DFT results

| crystal | case | functional | remark | energy difference ΔE relative to the rutile structure [meV per formula unit] |
|---|---|---|---|---|
| α-PbO2-type TiO2 with 4 F for O and 1 Ti vacancy in 8 formula units | lowest arrangement found, stress-free | PBEsol | the same calculation in r2SCAN+rVV10 missed its lab check; these methods wrongly put other TiO2 phases below rutile; the α-PbO2-type cell's phonons weren't tested | 8.5 |
| anatase TiO<sub>2</sub> with 1 Mg_Ti + 1 Mg_i per 8 f.u. | lowest-energy config. found, stress σ = 0 | PBEsol | the same calculation in r2SCAN+rVV10 missed its lab check; these methods wrongly put other TiO2 phases below rutile | -42.1 |
| gallium- and phosphorus-doped TiO<sub>2</sub> anatase (1 Ga and 1 P in place of titanium in 8 formula units) | lowest-energy config. found, stress σ = 0 | r2SCAN+rVV10 | this method missed its lab check; these methods wrongly put other TiO2 phases below rutile | -5.4 |
| α-PbO<sub>2</sub>-structured TiO<sub>2</sub> with 2 Bi replacing Ti and 1 vacant O site for every 8 formula units | lowest-energy config. found, stress σ = 0 | PBEsol | the same calculation in r2SCAN+rVV10 missed its lab check; the α-PbO2-type cell is probably only metastable; the α-PbO2-type cell is partly reconstructed; these methods wrongly put other TiO2 phases below rutile; the α-PbO2-type cell's phonons weren't tested | -100.8 |